Calculated properties

With HSEsol, we obtain for Ag2 I4 Te1(100) surface in I4/m (d_slab = 12.0 Å) a calculated band gap of 1.87 eV.
Calculations on the (001) face of strontium tellurate (SrTeO₄) in C2/c (d_slab = 4.1 Å) with PBEsol yield a surface energy of 0.50 J/m2.
Calculations on the (110) surface of BaIr8P4 in I4/m (22.0 Å film) with r²SCAN+SOC yield an electronic density of states near the Fermi level (within about 0.2 eV) of 0.370 states/eV per atom.
With HISS, we obtain for Te substituting for I (3-fold site) in RbBeI3 in C2/m (1 in 18) a calculated widest band gap in the vicinity of the Fermi level of 2.754 eV, a calculated energy of the lowest unoccupied state relative to the highest occupied state of 2.018 eV, a total spin magnetic moment of the cell of 1 μB and a largest on-site spin moment of 0.391 μB.
Calculations on Ti-site Zr (Zr_Ti) in Al1 Co2 Ti1 in P4/mmm (1 out of 8) with r2SCAN yield a substitution energy E_sub of 0.70 eV.
Calculations on Mo1 Nb1 Pd4(110) surface in Pmmm (d_slab = 4.5 Å) with r2SCAN yield a mean NN distance of 2.603 Å, a height difference between the highest and lowest nuclei in the film of 2.385 Å and a minimum distance between any two atoms of 2.275 Å.
With rev-vdW-DF2, we obtain for C1 N1 Nb1 Ta1(112̄0) surface in P3m1 (d_slab = 7.4 Å) a workfunction of 4.52 eV.
With PBEsol, we obtain for a neutral vacant Zr site (Vac_Zr) (site 1 of 5) in Hf1 N7 Nb1 Zr5 in R3m (supercell of 42 atoms) an electronic density of states near the Fermi level (within about 0.4 eV) of 0.305 states/eV per atom.
With N12, we obtain for Ag2 Au4 Pd5 in P1̄ (remark: doubtful) an electronic density of states near the Fermi level (within about 0.4 eV) of 0.548 states/eV per atom.
Calculations on Ga-site Si (Si_Ga) (site 4 of 6) in As1 Ga3 P2 in P3m1 (1 out of 18) with r2SCAN yield a lattice constant a of 3.895 Å, a c-axis length of 19.21 Å, a mean dopant-site bond length (CN = 4) of 2.317 Å and an atomic volume change ΔΩ/Ω_0 of -0.125 %.
Calculations on In-site Ta (Ta_In) in wurtzite indium(III) arsenide in P6₃mc (6.25% Ta doping) with AM05 yield a total spin magnetic moment of the cell of 1.926 μB and a largest on-site spin moment of 1.196 μB.
Calculations on a (110) slab of In3 Zr5 (~8 Å slab cut parallel to {101} of the tetragonal parent structure, with Sn occupying the outermost In sites) with HSE12 yield an electronic density of states near the Fermi level (within about 0.2 eV) of 0.711 states/eV per atom.